First-principles data

TaIrSi in Pnma, No. 62 | MS1 | N(E) within ~0.4 eV of EF 0.287 states/eV per atom
Co6TiSi4 in P-6m2, No. 187, under an applied pressure of 4 GPa | r2SCAN | N(E) within ~0.4 eV of EF 0.670 states/eV per atom
V2Pt2Se5Te3 in P3m1, No. 156, ferromagnetic (0001) planes stacked antiferromagnetically | mBEEF | N(E) within ~0.4 eV of EF 0.510 states/eV per atom | maximum site-projected spin moment 1.959 Bohr magnetons
Nb2Sn3Pb in Fdd2, No. 43 | HISS+SOC | N(E) within ~0.4 eV of EF 0.411 states/eV per atom
TaNb5Mo6 in Immm, No. 71, (100) in-plane biaxial strain of +1.5% | r2SCAN | N(E) within ~0.4 eV of EF 0.693 states/eV per atom | E_strain 6.436 meV atom⁻¹ | mean in-plane stress (negative in compression) 4.285 GPa
Sc3P2Bi in P63/mmc, No. 194, ε_[0001] = -3%, uniaxial | r2SCAN (remark: doubtful: the average over energy may be far from the value at the Fermi level itself, and can even change the other way) | N(E) within ~0.4 eV of EF 0.340 states/eV per atom
CrPdNi2 in F222, No. 22 | PBEsol | N(E) within ~0.4 eV of EF 1.165 states/eV per atom | maximum site-projected spin moment 1.941 Bohr magnetons
Ti2WMoCo8 in P3m1, No. 156 | AM05 | N(E) within ~0.4 eV of EF 1.443 states/eV per atom | spin polarisation in the vicinity of the Fermi level -11.92 % | maximum site-projected spin moment 0.815 Bohr magnetons
HfScCu2Si2 in P21/m, No. 11, (100) in-plane biaxial strain of -2.4% | PBEsol | N(E) within ~0.4 eV of EF 0.451 states/eV per atom | E_strain 17.29 meV atom⁻¹ | mean in-plane stress (negative in compression) -7.832 GPa
WCo4NiSi9 in R3m, No. 160 | HSE06 | N(E) within ~0.4 eV of EF 0.230 states/eV per atom
Mo3VS8 in P-6m2, No. 187, (0001) in-plane biaxial strain of +0.75% | PBEsol | N(E) within ~0.4 eV of EF 0.176 states/eV per atom | spin polarisation in the vicinity of the Fermi level -15.18 % | maximum site-projected spin moment 0.599 Bohr magnetons
NbMoSn2S8 in C2/m, No. 12 | BEEF-vdW | N(E) within ~0.4 eV of EF 0.461 states/eV per atom